Simulation summary

At the DFT-PBEsol level, the hexagonal Ta$_{3}$Te$_{4}$(0001) surface in P6$_{3}$/m (3.6 Å slab) shows a N(E) within ~0.2 eV of E$_{F}$ of 0.517 states/eV per atom.
According to HISS, the hexagonal RbY$_{2}$TlS$_{4}$(11$\bar{2}$0) surface in P$\bar{6}$m2 (4.0 Å slab) has an electron affinity (EA) of 2.1 eV.
At the DFT-PBEsol level, the Ni$_{Si}$ defect in hexagonal ordered Ti$_{5}$Ge$_{1.5}$Si$_{1.5}$ in P$\bar{6}$2m (site fraction 1/6) shows a N(E) within ~0.4 eV of E$_{F}$ of 0.791 states/eV per atom.
According to DFT (LDA), orthorhombic BaO$_{3}$ in Aea2 has a formation energy per atom of -1.7 eV/atom.